| crystal | case | theory | remark | result |
|---|---|---|---|---|
| diamond (C) | substitutional Al atom (Al_C), charge state +1, 2 unpaired electrons, free-carrier scattering neglected, defect concentration 1 × 10²⁰ cm⁻³ | PBEsol (partly with r2SCAN force constants) + T-matrix and Boltzmann transport | the same calculation in r2SCAN missed its lab check on dopants that give free carriers; leaves out scattering by the defect's spin or reorientation; rough, as its spin state depends on the k-points | lattice thermal conductivity at room temperature with a boundary scattering length of 20 nm 61.4 W/(m K); lattice thermal conductivity at room temperature with a boundary scattering length of 100 nm 157 W/(m K); lattice thermal conductivity at room temperature with a boundary scattering length of 1000 nm 309 W/(m K) |
| a-SiO2 (4.1 OH/nm²) | reaction O-H* + Ru(chd)(CO)3 → O-Ru(CO)3(chd·H)* (Ru(chd)(CO)3 = tricarbonyl(1,3-cyclohexadiene)ruthenium) at a full inhibitor layer of (dimethylamino)trimethylsilane (bound by SiMe3(NMe2) + H* → SiC3H9* + C2H7N; 2.8 per nm²), cell footprint 1.45 nm², gas pressure set to 10 Pa | transition-state theory on optB88-vdW//r2SCAN+rVV10 | not checked against measurements; from a constrained structure, not a true saddle; one patch of a glass that a learned potential made; the final products' energy is unknown; the slab has a lower form; with estimated vibrations | base-10 logarithm of the per-site net rate in s⁻¹ at 150 °C, assuming no competing reactions -49.1; base-10 logarithm of the per-site net rate in s⁻¹ at 250 °C, assuming no competing reactions -40.1; base-10 logarithm of the per-site net rate in s⁻¹ at 350 °C, assuming no competing reactions -33.9 |